DFT results

Task: estimate the PET-OMat-S (machine-learned potential) result for PdPtFe₂Ge₂ (P4mm, no. 99).
Answer: C11 175.0 GPa, C12 133.1 GPa, C13 110.9 GPa, C33 243.0 GPa, C44 -9.19 GPa and maximum phonon frequency at Γ (simulation cell) 265.4 cm⁻¹

Q: What does vdW-DF-cx give for Al₂ZnAg₂Cu₂Mn (P4mm, no. 99) (1 + 1 superlattice)?
A: The magnetic moment per atom is 0.43 μB/atom.

Q: What does SevenNet-0 (machine-learned potential) give for AuAlZn (P4/nmm) (3 + 3 superlattice)?
A: The volume per atom is 18.8 Å^3/atom.

Task: estimate the DFT-HSE06 result for Hg₂Zn₃MgTeSSe₄ (Cm, no. 8) (2 + 2 superlattice).
Answer: calculated bandgap 1.30 eV

Q: What does revTPSS give for Ru₂TiTa (Pmma, no. 51) (1 + 1 superlattice)?
A: The density of electronic states g(E) within roughly 0.4 eV on either side of the Fermi level is 0.714 states/eV per atom.

Q: What does MVS give for LaCaTeSe (P4mm, no. 99) (2 + 2 superlattice)?
A: The density of electronic states g(E) within roughly 0.4 eV on either side of the Fermi level is 0.384 states/eV per atom.

Q: What does DFT-HSE06 give for CdLaCsS₃ (Cmcm, no. 63)?
A: The median optical transition energy is 6.843 eV.

Q: What does SevenNet-l3i5 (machine-learned potential) give for fluorite-type In₂Pt?
A: The formation energy from the elements is -0.49 eV per atom.